| crystal | symmetry | case | method | remark | result |
|---|---|---|---|---|---|
| m-HfO2(-111) fluorinated to 18.3 F per nm² | - | reaction Hf(CO)* + 4 F* → Hf vacancy + HfF4(CO)(g) at a top Hf atom (originally bonded to 6 F; already out on the surface, 6.3 Å from its lattice site), reconstructed surface, 1.31 nm² cell | r2SCAN+rVV10 | not checked against measurements; a state may be metastable; the surface has many rebuilt forms, and lower ones may exist; the surface is metastable, as it has a lower form | E_des(etch product) 2.87 eV |
| bixbyite In2O3 exposing an adsorbate-free (111) plane | - | Cl atom (in Cl3Si; bonded to Si; Cl-Si 2.10 Å) of reacted SiCl4 (split into Cl3Si (on O) and Cl (on In)), adsorbed at a surface density of 0.56 × 10¹⁴ per cm² | r2SCAN on r2SCAN+rVV10 geometries | other products may be lower | Cl Bader charge (ground state) -0.75 e; final-state Bader charge of Cl, including the core-hole charge -0.01 e; ΔN_Bader of the adsorbate (core-hole state minus ground state, overestimates charge transfer) 0.15 |
| three-step thermal ALD of MoSi2 (MoBr4 pulse, then SiH4 pulse, then H2 pulse) on Si-terminated hexagonal MoSi2(10-11) | - | doses: 10 Pa for 2 s then 100 Pa for 10 s then 100 Pa for 10 s, with 5 s purges | a mean-field microkinetic model on RPBE//rev-vdW-DF2 (worse than guessing on published processes) | this model missed its lab check; growth from the precursor alone may be false; some by-products' volatility is assumed; saturation is unsure, as dense layers rebuild the surface; self-limited growth; the amount may depend on the film's assumed reach | net areal density of Mo atoms added per cycle at 400 °C 5.2 atoms/nm²; net areal density of Si atoms added per cycle at 400 °C 10 atoms/nm² |
| Au | Fm-3m | K migration by the vacancy mechanism, on Au's site, paired with a vacancy of Au | r²SCAN | - | potassium Bader net charge in the minimum-energy state 0.73 e; local magnetic moment on K in the most stable configuration 0 μB; ground-state relaxation volume 8.0 Å³; d_min(K-Au) in the lowest-energy configuration 2.93 Å |
| a-SiO2 (4.1 F/nm²) | - | Hf atom (bonded to 11 C and O, and to F of the surface) of intact adsorbed Hf(MeCp)2Me(OMe), adsorbed at a surface density of 0.69 × 10¹⁴ per cm² | HSE06 ΔSCF on r2SCAN+rVV10 geometries | not checked against measurements; one small patch, and a learned potential made the glass; the surface is metastable, as it has a lower form; partly dissociated, with a bond stretched by over 18%; less sure for a transition metal in a compound | core-level Hf 4f7/2 binding-energy shift (relative to Hf bonded to O and 11 C in gaseous Hf(MeCp)2Me(OMe)) 1.02 eV |
| amorphous Si2N2O with NH2, OH and NH surface densities of 1.7, 3.4 and 3.4 nm⁻², respectively | - | etch step (*NH)2(*O)Si(OH) + H2O(g) → (*NH)2Si(OH)2 + *OH (H2O breaking the Si-O back bond), at the Si atom initially bonded to two O (1.62, 1.66 Å) and two N (1.70, 1.73 Å), 1.66 Å bond cleaved, 1.18 nm² surface cell | r2SCAN+rVV10 | not checked against measurements; one patch of a glass that a learned potential made; one site of one small amorphous model; the surface is metastable, as it has a lower form | initial-state adsorption energy E_ad (negative for binding) -0.74 eV |
| ruthenium monosilicide | No. 221 | C randomly substituted for Ru, 6.1 defects per 100 lattice sites, i.e. 12% of the Ru sublattice | GGA-PBEsol | the lattice partly rebuilt itself on relaxing | g(E_F), electronic density of states per atom at the Fermi level 0.23 states/(eV atom) |
| vitreous HfAl2O5 | - | one triplet O2 molecule, at rest in the deepest energy well of a single cell, centered 2.04 Å from the closest atom of the undisturbed matrix, with a closest O–O contact of 2.21 Å | r2SCAN+rVV10 | a learned potential made the glass; bonds of the glass change; the search can miss sites where the gas takes an electron or reacts; the gas is partly an ion, which semilocal DFT favours; some of the gas's spin passes to the glass | largest harmonic wavenumber of the guest species with the host immobilized 1410 cm⁻¹; 2nd highest harmonic eigenfrequency of the guest with the glass immobilised 370 cm⁻¹; 3rd highest harmonic vibrational wavenumber of the guest in the rigid glass 310 cm⁻¹; rigid-host harmonic frequency ω of guest mode 4 (in descending order of frequency) 250 cm⁻¹; rigid-host harmonic frequency ω of guest mode 5 (in descending order of frequency) 240 cm⁻¹; rigid-host harmonic frequency ω of guest mode 6 (in descending order of frequency) 180 cm⁻¹ |
| the gas-phase ligand exchange B(CH3)3 + SiCl(CH3)3 → BCl(CH3)2 + Si(CH3)4 | - | - | ωB97X-D3(BJ) | - | bond length r(B–C) (reactant 1, reacting bond) 1.58 Å; Mayer bond order (MBO) of the reactive B–C bond in the first reactant 1.19; q(B) (Hirshfeld, reactant 1) 0.20 e; Si–Cl bond length (reacting bond, second reactant) 2.08 Å; Mayer bond order of the reacting Si-Cl bond in the second reactant 1.09; net atomic charge of Si in the second reactant from Hirshfeld analysis 0.39 e |
| titanium(IV) carbide | No. 225 | bound I–vacancy pair, with the vacancy on the Ti site, | r²SCAN | not checked against measurements; the small cell strains the interstitial, raising its energy; the lone vacancy reconstructs, with host C displaced off the lattice sites | base-10 logarithm of the number of vacancies per host atom needed to bind half of the iodine atoms at 100 °C -78.9; base-10 logarithm of the number of vacancies per host atom needed to bind half of the iodine atoms at 400 °C -43.1; base-10 logarithm of the number of vacancies per host atom needed to bind half of the iodine atoms at 800 °C -26.6 |
| aqueous conversion of [Ti(C6H6O7)(OH)(H2O)2]⁺ (distorted octahedral, singlet, ligand bound by 1 alcohol O and 2 carboxyl O, protonated at carboxyl O ×2) to [TiO(C6H7O7)(H2O)2]⁺ (octahedral, singlet, ligand bound by 1 alcohol OH and 2 carboxyl O, protonated at carboxyl O ×2 and coordinated alcohol O) | - | balanced by liquid water; ligand, in any protonation state: citrate | ωB97M-V/SMD//B3LYP-D4 with no outer waters | not checked against measurements | ΔG°(25 °C) 13.2 kJ mol⁻¹ |
| clean Ge(001)-(2×1) apart from the reaction site | - | reaction SbH2* → SbH* + H* (decomposition of an adsorbed fragment; the group's H moves to a surface Ge atom that is bonded to its site, and its Sb atom bonds to a surface Ge atom that is bonded to its site) at neighbouring atoms of two dimers in one row (Ge-SbH2 and Ge-H), surface supercell of 2.56 nm² | r2SCAN+rVV10 | a state with two lone dangling bonds may have a lower, spin-polarized form | d(H-Ge) of the new bond, product 1.55 Å; d(Sb-Ge) of the new bond, product 2.68 Å |
| Hf adatom on free-standing 1L 1H-MoTe2 with one top-face Te atom exchanged for O | - | adsorbed state for incidence from below | r2SCAN+rVV10 | the atom pulls one of the sheet's from its place | Bader charge of Hf 0.91 e; Hf magnetic moment (Hirshfeld) 1.91 μB; M_tot 4 μB; r_min(Hf–Te) 2.77 Å |
| rhodium aluminide | No. 221 | Pt dissolved, chemical-potential range limited by precipitation of the pure elements or by vacancies forming spontaneously, without other compounds as competing phases | r²SCAN | this method missed its lab check; this route is in doubt | equilibrium activation energy for diffusion by the Rh vacancy mechanism, relative to its most stable site (Rh-rich limit) 5.30 eV; activation energy for Al-vacancy-mediated diffusion at equilibrium under Rh-rich conditions, referenced to the most stable site 2.68 eV; activation energy for Rh-vacancy-mediated diffusion at equilibrium under Al-rich conditions, referenced to the most stable site 3.40 eV; equilibrium activation energy for diffusion by the Al vacancy mechanism, relative to its most stable site (Al-rich limit) 7.91 eV |
| hydrogenated amorphous silicon carbide (SiC:H) with 42% H (modelled as Si40C44H60) | - | reaction Si-H + H2S → Si-SH + H2 of one molecule with one Si-H bond, at one 1.51 Å bond picked as typical, with the attacked Si bonded to 1 H and 3 C, and the leaving H to 1 Si, at the transition state | r2SCAN+rVV10 | the glass is a bond-switching model | imaginary frequency (rest of the glass fixed) 459 cm⁻¹; leaving-group distance d(Si–H_lg) at the attacked Si 2.00 Å; Si–S distance (attacked atom to the molecule's S) 3.06 Å; distance between the S of the molecule and the transferred H 1.85 Å; separation between the leaving and transferred hydrogen atoms 0.85 Å |
| amorphous oxide with a metal composition of In:Ga:Zn = 2:1:3 | - | Zn atom (bonded to 4 O and 1 H; to 4 O without the defect; 1.75 Å from the defect) at interstitial H (charge -1; as H on metal; nearest metals Zn at 1.5 Å, Zn at 1.8 Å, Zn at 1.9 Å, Zn at 2.9 Å and Zn at 3.4 Å) | HSE06 on r2SCAN geometries | such values missed their lab check; a learned potential made the glass; usually not the lowest form at this charge; includes a lasting rearrangement of the glass | nuclear quadrupole coupling constant C_Q of ⁶⁷Zn 22.1 MHz |